Computed values

Calculations on the earliest first-order saddle point in the aqueous hydrolysis of the Si-Si linkage of Si(SiH₃)(OH)₂-SiH₃, a cluster representing silicon (6 further explicit waters, in pure water, associative path; at this point: Si-O forms and H transfer) with ωB97M-V/SMD//B3LYP-D4 yield a Si-Si Wiberg bond order (bond to the leaving group) of 0.81, an IAO partial charge of the central Si of 1.15 e, an IAO-derived partial atomic charge on the Si being displaced of 0.19 e and a Wiberg index of the developing Si···O bond of 0.36.
Calculations on the third transition state in the aqueous cleavage of the Si-Si bond of SiH(NH2)2-SiH3 (a cluster model of silicon-rich nitride) by HF (3 further explicit waters, etchant at 1 mol/L, associative path; at this point: Si-O forms) with ωB97M-V/SMD//B3LYP-D4 yield a Si-Si Wiberg bond order (bond to the leaving group) of 0.94, an IAO partial charge of the central Si of 1.19 e, an IAO-derived partial atomic charge on the Si being displaced of 0.34 e and a Wiberg index of the developing Si···O bond of 0.10.
Calculations on the intermediate in the aqueous cleavage of the Si-Si bond of SiH2(SiH3)-SiH3 (a cluster model of silicon) by HF (6 further explicit waters, etchant at 1 mol/L, associative path; at this point: adduct) with ωB97M-V/SMD//B3LYP-D4 yield a Si-Si Wiberg bond order (bond to the leaving group) of 0.82, an IAO partial charge of the central Si of 0.52 e, an IAO-derived partial atomic charge on the Si being displaced of 0.20 e and a Si–F Wiberg index for the newly created bond of 0.28.
Calculations on the third TS in breaking the Si-Si bond of the silicon model cluster Si(SiH₃)F₂-SiH₃ with HF₂⁻ ions in water (4 further explicit waters, etchant at 1 mol/L, associative path; at this point: Si-Si breaks) with ωB97M-V/SMD//B3LYP-D4 yield a Si-Si Wiberg bond order (bond to the leaving group) of 0.26, an IAO partial charge of the central Si of 1.59 e and an IAO-derived partial atomic charge on the Si being displaced of -0.20 e.
With ωB97M-V/SMD//B3LYP-D4, we obtain for the first transition state in the aqueous cleavage of the Si-Si bond of Si(OH)-Si at a corner of a ten-atom cage cut from silicon and capped with H, as on a (111) face (a cluster model of silicon) by water (helped by NH3) (3 further explicit waters, etchant at 1 mol/L, direct path with no adduct; at this point: Si-O forms, Si-Si breaks and H transfer) a Si-Si Wiberg bond order (bond to the leaving group) of 0.74, an IAO partial charge of the central Si of 0.74 e, an IAO-derived partial atomic charge on the Si being displaced of 0.04 e and a Wiberg index of the developing Si···O bond of 0.36.
Calculations on the first transition state in the aqueous cleavage of the Si-Si bond of SiH(OSiH3)(SiH3)-SiH3 (a cluster model of silicon's native oxide) by water (helped by H3PO4) (3 further explicit waters, etchant at 1 mol/L, associative path; at this point: Si-O forms and H transfer) with ωB97M-V/SMD//B3LYP-D4 yield a Si-Si Wiberg bond order (bond to the leaving group) of 0.87, an IAO partial charge of the central Si of 0.78 e, an IAO-derived partial atomic charge on the Si being displaced of 0.24 e and a Wiberg index of the developing Si···O bond of 0.45.
Calculations on TS1 of aqueous Si-Si oxidation by HO₂⁻ in the Si cluster model Si(OH)₃-Si(SiH₃)₃ (3 further explicit waters, etchant at 1 mol/L, multistep oxidation; at this point: Si-O forms and H transfer) with ωB97M-V/SMD//B3LYP-D4 yield a Si-Si Wiberg bond order (bond to the leaving group) of 0.83, an IAO partial charge of the central Si of 1.58 e, an IAO-derived partial atomic charge on the Si being displaced of -0.27 e and a Wiberg index of the developing Si···O bond of 0.19.
With ωB97M-V/SMD//B3LYP-D4, we obtain for the first transition state in the aqueous oxidation of the Si-Si bond of SiF3-SiH2PH2 (a cluster model of phosphorus-doped silicon) by H2O2 (3 further explicit waters, etchant at 1 mol/L, multistep oxidation; at this point: Si-O forms) a Si-Si Wiberg bond order (bond to the leaving group) of 0.91, an IAO partial charge of the central Si of 1.65 e, an IAO-derived partial atomic charge on the Si being displaced of 0.32 e and a Wiberg index of the developing Si···O bond of 0.24.